formula & symmetry & system & method & electron affinity [eV] \\
\hline
vacancy-ordered double perovskite Cs2SnCl6(110) & - & 11.0 Å film & vdW-DF-cx & 4.44 \\
GeSiO3 & R-3 & sheet, 2 layers & DFT-LDA & 2.54 \\
vacancy-ordered double perovskite Cs2SnI6(111) & - & 13.9 Å film & DFT (PBEsol) & 5.30 \\
As2Te3 & C2/m & sheet, 2 layers & PBE+D3(BJ) & 4.16 \\
ilmenite-type ZnTiO3(0001) & R-3 & 13.8 Å film & PBE+U & 2.66 \\
ordered Rb0.5Na0.5F(110) & P4/mmm & 10.6 Å film & DFT-LDA & 1.16 \\
cubic SrF2(111) & - & 16.9 Å film & PBEsol+D3(BJ) & 1.39 \\
M'-YTaO4(010) & P2/c & 10.8 Å film & HSE06@PBE & 2.77 \\
Cd1 Mg1 O3 Zn1(010) & Cm & 10.0 Å film & HSE06@PBE & 4.24 \\
In4GaAs4Sb & R3m & (11-20) surface, 6.5 Å film & DFT (PBE) & 4.51 \\
Lu1 Na1 S2(11-20) & R-3m & 3.9 Å film & DFT (PBE) & 2.36 \\
monoclinic GaAlO3(100) & C2/m & 5.8 Å film & DFT-LDA & 4.12 \\